First-principles data

1. BaLa<sub>9</sub>Ge<sub>2</sub>S<sub>8</sub> (No. 129), pair: Ba La: a learned potential, in random cells that it relaxed and DFT didn't E<sub>ord</sub> (MLIP energies, cells relaxed with the MLIP and not DFT) 14 meV per atom
2. BaMg<sub>16</sub>Zn<sub>15</sub>Te<sub>32</sub> (No. 22), pair: Mg Zn: a learned potential, in random cells that it relaxed and DFT didn't E<sub>ord</sub> (MLIP energies, cells relaxed with the MLIP and not DFT) -1 meV per atom
3. CeMgZr<sub>3</sub>N<sub>6</sub> (No. 36), pair: Mg Zr: a learned potential, in random cells that it relaxed and DFT didn't E<sub>ord</sub> (MLIP energies, cells relaxed with the MLIP and not DFT) 15 meV per atom
4. Y<sub>2</sub>Mg<sub>3</sub>Ge<sub>3</sub>O<sub>12</sub> (No. 142), pair: Mg Y: a learned potential, in random cells that it relaxed and DFT didn't E<sub>ord</sub> (MLIP energies, cells relaxed with the MLIP and not DFT) 69 meV per atom
5. LiMgTiTaO<sub>6</sub> (No. 146), pair: Li Mg: a learned potential, in random cells that it relaxed and DFT didn't E<sub>ord</sub> (MLIP energies, cells relaxed with the MLIP and not DFT) 2 meV per atom
6. Sc<sub>3</sub>SbTe<sub>3</sub> (No. 214), pair: Sb Te: a learned potential, in random cells that it relaxed and DFT didn't E<sub>ord</sub> (MLIP energies, cells relaxed with the MLIP and not DFT) 71 meV per atom
7. Sc2FeCo5B2 (P4/mbm), pair: Fe Sc: a learned potential, in random cells that it relaxed and DFT didn't E<sub>ord</sub> (MLIP energies, cells relaxed with the MLIP and not DFT) 85 meV per atom
8. Hf<sub>6</sub>W<sub>3</sub>Mo<sub>2</sub>Re<sub>6</sub>Zn (No. 166), pair: Re W: a learned potential, in random cells that it relaxed and DFT didn't E<sub>ord</sub> (MLIP energies, cells relaxed with the MLIP and not DFT) -2 meV per atom